one Sr atom on free-standing monolayer h-BN with a single N vacancy, where it lands from above
functional: r²SCAN+rVV10
atoms-in-molecules (AIM) charge on Sr: 0.88 e
Hirshfeld spin moment of Sr: 0.80 μB
net magnetic moment (spin): 1 μB
minimum Sr–B distance: 2.74 Å
minimum Sr–N distance: 2.79 Å

antiferrodistortive SrTiO3, nearest-neighbor V_Sr–H_i pair, defect charge of -1
functional: r2SCAN
Bader charge of one Sr atom 3.5 Å from the defect center: 1.62 e
Bader charge of one O atom 3.6 Å from the defect center: -1.27 e
Bader charge of one Sr atom 4.4 Å from the defect center: 1.63 e
2-atom average of the O net atomic charge (Bader) at 4.5 Å from the defect center: -1.28 e
3-atom average of the O net atomic charge (Bader) at 4.7 Å from the defect center: -1.31 e
Bader charge of one O atom 4.9 Å from the defect center: -1.31 e